DFT results

HfZrO4 (hafnium zirconate) (Pc), Co-for-Hf substitution (Co_Hf), polar orthorhombic phase, Hf and Zr in alternate (001) planes, charge -3, spin 1, about C1 symmetry, nucleus: O with 1 Hf at 1.98 Å, 1 Zr at 2.04 Å and 1 Co at 2.09 Å, 2.09 Å from the atom with the most spin | r2SCAN on HSE06 geometries (remark: in a test radical the isotropic part was over 25% off the all-electron value) | isotropic ¹⁷O hyperfine constant A_iso -13.7 MHz | ¹⁷O anisotropic HFCC A_aniso (A∥ = A_iso + 2A_aniso) -2.12 MHz
θ-aluminum(III) oxide, Hf-for-Al substitution neighboring a N-for-O substitution (Hf_Al–N_O), charge -1, spin 1/2, on the Al site with 6 O at a mean 1.93 Å and the O site with 4 Al at a mean 1.93 Å, about Cs symmetry, nucleus: O with 3 Al at 1.77 to 1.86 Å, 3.4 Å from the atom with the most spin | HSE06 | isotropic ¹⁷O hyperfine constant A_iso -35.3 MHz | ¹⁷O anisotropic HFCC A_aniso (A∥ = A_iso + 2A_aniso) -3.44 MHz | ¹⁷O quadrupole coupling constant 3.04 MHz | electric field gradient asymmetry parameter 0.09 | local spin population from Voronoi analysis 0.050 electrons | integrated s spin density inside the atomic PAW sphere 0.004 electrons
ZnO (zinc monoxide), Ni-for-Zn substitution (Ni_Zn), charge 0, spin 1, about Cs symmetry, nucleus: O with 1 Ni at 1.97 Å and 3 Zn at 1.97 to 1.98 Å, 1.97 Å from the atom with the most spin, mean of 2 alike | HSE06 | isotropic ¹⁷O hyperfine constant A_iso -16.1 MHz | ¹⁷O anisotropic HFCC A_aniso (A∥ = A_iso + 2A_aniso) -4.62 MHz | ¹⁷O quadrupole coupling constant -0.32 MHz | electric field gradient asymmetry parameter 0.37 | local spin population from Voronoi analysis 0.051 electrons | integrated s spin density inside the atomic PAW sphere 0.004 electrons
alpha-quartz silicon(IV) oxide, S-for-O substitution neighboring interstitial H (S_O–H_i), charge 0, spin 1/2, about C1 symmetry, nucleus: O with 2 Si at 1.60 to 1.61 Å, 2.4 Å from the atom with the most spin | PBEsol on HSE06 geometries (remark: this charge is never the stable one) | isotropic ¹⁷O hyperfine constant A_iso -29.3 MHz | ¹⁷O anisotropic HFCC A_aniso (A∥ = A_iso + 2A_aniso) -3.80 MHz | ¹⁷O quadrupole coupling constant -5.31 MHz | local spin population from Voronoi analysis 0.025 electrons
monoclinic hafnium(IV) oxide (P2_1/c), N-for-O substitution neighboring a Zr-for-Hf substitution (N_O–Zr_Hf), charge 0, spin 1/2, on the O site with 3 Hf at a mean 2.08 Å, about C1 symmetry, nucleus: O with 3 Hf at 2.05 to 2.13 Å, 2.79 Å from the atom with the most spin | r2SCAN on HSE06 geometries (remark: this charge is never the stable one; in a test radical the isotropic part was over 25% off the all-electron value) | isotropic ¹⁷O hyperfine constant A_iso -8.95 MHz | ¹⁷O anisotropic HFCC A_aniso (A∥ = A_iso + 2A_aniso) -5.46 MHz
MgO (magnesium monoxide), B-for-Mg substitution neighboring a Ga-for-Mg substitution (B_Mg–Ga_Mg), charge +1, spin 1/2, about Cs symmetry, nucleus: O with 6 Mg at 2.09 to 2.12 Å, 2.99 Å from the atom with the most spin | r2SCAN on HSE06 geometries (remark: this charge is never the stable one; in a test radical the isotropic part was over 25% off the all-electron value) | isotropic ¹⁷O hyperfine constant A_iso -8.86 MHz | ¹⁷O anisotropic HFCC A_aniso (A∥ = A_iso + 2A_aniso) -0.34 MHz
monoclinic ZrO2 (P21/c), F on O's site next to Ga on Zr's site, charge -1, spin 1/2, on the O site with 3 Zr at a mean 2.09 Å, about C1 symmetry, nucleus: O with 3 Zr at 2.10 to 2.20 Å and 1 Ga at 2.27 Å, 2.27 Å from the atom with the most spin | r2SCAN on HSE06 geometries (remark: this charge is never the stable one; in a test radical the isotropic part was over 25% off the all-electron value) | isotropic ¹⁷O hyperfine constant A_iso -82.8 MHz | ¹⁷O anisotropic HFCC A_aniso (A∥ = A_iso + 2A_aniso) -6.08 MHz
beta-Ga2O3 (C2/m), Al on Ga's site next to Zn on Ga's site, charge 0, spin 1/2, on the Ga site with 4 O at a mean 1.84 Å and the Ga site with 6 O at a mean 2.00 Å, about C1 symmetry, nucleus: O with 1 Ga at 1.91 Å, 1 Al at 1.96 Å and 1 Zn at 2.03 Å, with the most spin | DD-PBE0 on HSE06 geometries | isotropic ¹⁷O hyperfine constant A_iso -66.0 MHz | ¹⁷O anisotropic HFCC A_aniso (A∥ = A_iso + 2A_aniso) -116 MHz | ¹⁷O quadrupole coupling constant -10.7 MHz | local spin population from Voronoi analysis 0.745 electrons
rutile titanium(IV) oxide, Ru-for-Ti substitution (Ru_Ti), charge +3, spin 1/2, about Cs symmetry, nucleus: O with 1 Ru at 1.74 Å and 2 Ti at 2.19 to 2.20 Å, 1.74 Å from the atom with the most spin | HSE06 | isotropic ¹⁷O hyperfine constant A_iso -1.28 MHz | ¹⁷O anisotropic HFCC A_aniso (A∥ = A_iso + 2A_aniso) 1.93 MHz | ¹⁷O quadrupole coupling constant -2.87 MHz | electric field gradient asymmetry parameter 0.31 | local spin population from Voronoi analysis 0.006 electrons
cubic yttrium sesquioxide (Ia-3), Hf-for-Y substitution neighboring interstitial H (Hf_Y–H_i), charge +1, spin 1/2, on the Y site with 6 O at a mean 2.28 Å, about C1 symmetry, nucleus: O with 4 Y at 2.27 to 2.33 Å and 1 H at 2.38 Å, 2.38 Å from the atom with the most spin | HSE06 (remark: this charge is never the stable one) | isotropic ¹⁷O hyperfine constant A_iso -23.1 MHz | ¹⁷O anisotropic HFCC A_aniso (A∥ = A_iso + 2A_aniso) -15.3 MHz | ¹⁷O quadrupole coupling constant -1.37 MHz | electric field gradient asymmetry parameter 0.58 | local spin population from Voronoi analysis 0.089 electrons | integrated s spin density inside the atomic PAW sphere 0.003 electrons
rutile germanium(IV) oxide (P4_2/mnm), vanadium-for-Ge substitution, charge -1, spin 1, about D2h symmetry, nucleus: O with 3 Ge at 1.86 to 1.93 Å, 3.46 Å from the atom with the most spin, mean of 4 alike | HSE06 | isotropic ¹⁷O hyperfine constant A_iso -1.83 MHz | ¹⁷O anisotropic HFCC A_aniso (A∥ = A_iso + 2A_aniso) -0.26 MHz | ¹⁷O quadrupole coupling constant 7.96 MHz | electric field gradient asymmetry parameter 0.01 | local spin population from Voronoi analysis 0.002 electrons | site-projected net spin of p character (PAW sphere) 0.001 electrons